With transition-state theory on r²SCAN+rVV10, we obtain for the reaction O-[C4H12NSi]* + Ru(EtCp)(NC4H4) → O-Ru(NC4H4)* + [C4H12NSi]EtCp (Ru(EtCp)(NC4H4) = (ethylcyclopentadienyl)(pyrrolyl)ruthenium) at a full inhibitor layer of bis(dimethylamino)dimethylsilane (bound by SiMe2(NMe2)2 + H* → SiC4H12N* + C2H7N; 2.1 per nm²), less one molecule per cell, on non-crystalline SiO₂ with 4.1 surface OH groups per square nanometer (1.45 nm² supercell, gas pressure 10 Pa) (remark: not checked against measurements; from a constrained structure, not a true saddle; one patch of a glass that a learned potential made; the reference layer relaxed to a lower form; the slab has a lower form; with estimated vibrations) a log10 of the pre-exponential factor for the reaction from the adsorbed state in s⁻¹ at 250 °C of 11.8 and a log10 of the first-order rate constant for reaction of the adsorbed species, in s⁻¹, at 250 °C of -35.0.